Calculated properties

Task: estimate the DD-r²SCAN result for a Zn substitutional on Si in sinoite (disilicon dinitride oxide) (net magnetization 1 μB (q = -1), 0 μB (q = -2)).
Answer: double acceptor level (-/2-) above E_v 2.83 eV and double acceptor level (-/2-) below E_c 5.22 eV

Q: What does HSE06 hybrid DFT give for a pair made of a H interstitial and a Ga vacancy in gallium(III) nitride (global-minimum configuration found for each charge state) (remark: the spin is unsure; not checked against measurements)?
A: The acceptor level (0/-) above E_v is 1.32 eV, the pressure coefficient of the (0/-1) transition level relative to the valence band maximum is -5 meV/GPa and the d(E_C − E_T)/dp, 0/-1 level is 43 meV/GPa.

Task: estimate the HSE06 hybrid DFT result for a Ru interstitial in anosovite-type tantalum(V) nitride (remark: a lower state may be missing; less sure for a partly filled d or f shell; this method missed its lab check).
Answer: transition level (4+/2+) above E_v 0.51 eV, transition level (4+/2+) below E_c 1.76 eV, double donor level (2+/+) above E_v 1.30 eV, double donor level (2+/+) below E_c 0.97 eV, donor level (+/0) above E_v 2.02 eV and donor level (+/0) below E_c 0.25 eV

In the lab, Ga2O3 (β, C2/m) shows a defect level below the conduction band of 0.8 eV (single crystal, for Fe, acceptor, Fe on Ga site, E2 electron trap, approximate) and a defect level below the conduction band of 860 meV (for Fe, deep acceptor, temperature-dependent Hall effect).
Q: What does r2SCAN meta-GGA give for a Fe substitutional on Ga in beta-gallia [C2/m, no. 12] (at the Ga site with 6 O neighbors (average distance 2.00 Å), spin moment 5 μB in the 0 charge state and 4 μB in the -1 charge state) (remark: one charge would lose its carrier to a band; this level is far from its measurements; this method missed its lab check)?
A: The acceptor level (0/-) above E_v is 3.16 eV and the acceptor level (0/-) below E_c is -0.14 eV.

Q: What does r²SCAN+rVV10 with HSE06 band edges give for an Ir substitutional on In in indium(III) arsenide (remark: spin-orbit coupling matters here, and is left out; less sure for a partly filled d or f shell; a charge may not be stable; this method missed its lab check)?
A: The double donor level (2+/+) above E_v is 0.12 eV and the double donor level (2+/+) below E_c is 0.30 eV.

Task: estimate the DD-RSH-CAM result for a Ba substitutional on Si in beta-silicon nitride [P6₃/m, no. 176] (remark: a charge may not be stable).
Answer: double acceptor level (-/2-) above E_v 3.02 eV and double acceptor level (-/2-) below E_c 3.86 eV

Task: estimate the dielectric-dependent range-separated hybrid r²SCAN result for 1T-HfS₂ (monolayer, free-standing), defect: Na adatom (remark: a shallow level, mostly set by the cell's size; depends on the cell's size; such values missed their lab check).
Answer: donor level (+/0) above E_v 2.39 eV, donor level (+/0) below E_c 0.67 eV and position of the +1/0 defect transition level relative to E_vac -5.11 eV

Task: estimate the HISS result for a vacancy of Si next to interstitial O in diamond cubic Si [Fd-3m] (net spin 1 μB at charge +1 and 0 μB at charge 0) (remark: this method missed its lab check).
Answer: donor level (+/0) above E_v 0.36 eV and donor level (+/0) below E_c 1.06 eV

Task: estimate the r2SCAN meta-GGA result for a pair made of the O self-interstitial and an Al substitutional on Ga in monoclinic IGZO [P2/m, no. 10] (ordered cation distribution, stable (not metastable) configuration for each charge state) (remark: one charge would lose its carrier to a band; not checked against measurements).
Answer: double donor level (2+/+) above E_v -0.66 eV, pressure coefficient of the (+2/+1) transition level relative to the valence band maximum -21 meV/GPa and d(E_C − E_T)/dp, +2/+1 level 40 meV/GPa

Q: What does r2SCAN meta-GGA give for a pair made of the O self-interstitial and a Ti substitutional on Hf in monoclinic hafnium dioxide [P2₁/c, no. 14] (global-minimum configuration found for each charge state) (remark: not checked against measurements)?
A: The transition level (0/2-) above E_v is 1.56 eV, the pressure coefficient of the (0/-2) transition level relative to the valence band maximum is 3 meV/GPa and the d(E_C − E_T)/dp, 0/-2 level is 2 meV/GPa.

Task: estimate the r²SCAN with HSE06 band edges result for Nb on C's site in 4H-SiC [P63mc] (on the 2a site with 4 Si neighbours at a mean 1.89 Å) (remark: less sure for a partly filled d or f shell; the host's gap may be too narrow).
Answer: double donor level (2+/+) above E_v 1.42 eV and double donor level (2+/+) below E_c 1.72 eV

Q: What does r²SCAN+rVV10 give for interstitial W inside the layer in free-standing monolayer WSe2 (2H) under 4% biaxial tension (remark: the same atoms are lower as another defect; such values missed their lab check)?
A: The acceptor level (0/-) above E_v is 1.29 eV, the acceptor level (0/-) below E_c is -0.17 eV and the position of the 0/-1 defect transition level relative to E_vac is -4.12 eV.

Q: What does PBEsol on r²SCAN geometries give for an extra Ca atom in amorphous Si3N4 (mean over cells' lowest sites) (remark: not checked against measurements; a learned potential made the glass; the guest binds to a flaw of the glass in some cells; a charge between them is left out, as it didn't stay on the guest)?
A: The transition level (2+/0) above E_v is 1.23 eV.

Task: estimate the HSE06 hybrid DFT result for Cd substitutional at the Ga site of freestanding single-layer GaS (remark: such values missed their lab check).
Answer: donor level (+/0) above E_v 0.76 eV, donor level (+/0) below E_c 2.48 eV, position of the +1/0 defect transition level relative to E_vac -6.02 eV, acceptor level (0/-) above E_v 1.22 eV, acceptor level (0/-) below E_c 2.01 eV and position of the 0/-1 defect transition level relative to E_vac -5.55 eV

Q: What does r2SCAN meta-GGA give for O interstitial in amorphous In-Ga-Zn-O (In:Ga:Zn = 2:1:3) (at a site where it rests at charge 0 as a peroxide ion, with O bonded to Zn at 1.95 Å, Zn at 1.97 Å, Zn at 2.43 Å, and O bonded to Zn at 1.95 Å, In at 2.22 Å) (remark: a learned potential made the glass; not checked against measurements, and a related check on crystals missed; one site in one model)?
A: The transition level (0/2-) above E_v is 0.42 eV.

Q: What does DD-r²SCAN give for a Cu substitutional on Sn in cassiterite (stannic oxide) (global-minimum configuration found for each charge state) (remark: the spin is unsure; not checked against measurements)?
A: The acceptor level (0/-) above E_v is 1.40 eV, the pressure coefficient of the (0/-1) transition level relative to the valence band maximum is -3 meV/GPa and the d(E_C − E_T)/dp, 0/-1 level is 57 meV/GPa.

Q: What does G₀W₀@r²SCAN + r²SCAN relaxation energies give for Ag on Zr's site in ZrO2 [P42/nmc] (remark: less sure for a partly filled d or f shell; the host's gap may be too narrow; not converged with the cell's size; not checked against measurements)?
A: The double acceptor level (-/2-) above E_v is 1.85 eV and the triple acceptor level (2-/3-) above E_v is 2.45 eV.

Task: estimate the r²SCAN with HSE06 band edges result for a Cr substitutional on Hf in monoclinic HZO [P2₁, no. 4] (alloy with an ordered atomic arrangement) (remark: less sure for a partly filled d or f shell; the host's gap may be too narrow; this method missed its lab check).
Answer: double acceptor level (-/2-) above E_v 4.45 eV and double acceptor level (-/2-) below E_c 1.26 eV

Task: estimate the HSE06 hybrid DFT result for Zn on Nb's site in ferroelectric LiNbO3 [R3c] (remark: the host's gap is unsure).
Answer: double donor level (2+/+) above E_v 1.63 eV, double donor level (2+/+) below E_c 3.60 eV, transition level (+/3-) above E_v 1.87 eV and transition level (+/3-) below E_c 3.36 eV

Task: estimate the r2SCAN meta-GGA result for a Si substitutional on Al in θ-aluminium oxide (global-minimum configuration found for each charge state) (remark: not checked against measurements).
Answer: transition level (+/-) above E_v 5.37 eV, pressure coefficient of the (+1/-1) transition level relative to the valence band maximum 19 meV/GPa and d(E_C − E_T)/dp, +1/-1 level 26 meV/GPa

Q: What does r²SCAN+rVV10 + SOC give for N on S's site beside N on S's site in the same plane in free-standing monolayer 2H-MoS2 (remark: such values missed their lab check)?
A: The double acceptor level (-/2-) above E_v is 1.98 eV, the double acceptor level (-/2-) below E_c is -0.25 eV and the position of the -1/-2 defect transition level relative to E_vac is -4.15 eV.

Task: estimate the DD-RSH-CAM result for Sn on Ga's site in GaAl7N8 [Cm] (an ordered alloy) (remark: this method missed its lab check).
Answer: transition level (+/-) above E_v 5.12 eV and transition level (+/-) below E_c 0.87 eV

Task: estimate the dielectric-dependent range-separated hybrid r²SCAN result for CO substituting for Se in freestanding monolayer 2H-MoSe₂ (remark: such values missed their lab check).
Answer: donor level (+/0) above E_v 0.15 eV, donor level (+/0) below E_c 2.28 eV, position of the +1/0 defect transition level relative to E_vac -5.83 eV, acceptor level (0/-) above E_v 1.44 eV, acceptor level (0/-) below E_c 1.00 eV and position of the 0/-1 defect transition level relative to E_vac -4.55 eV

Q: What does HSE06 hybrid DFT give for a Zn interstitial in germanium (net magnetization 1 μB (q = +1), 0 μB (q = 0))?
A: The donor level (+/0) above E_v is 0.44 eV and the donor level (+/0) below E_c is 0.35 eV.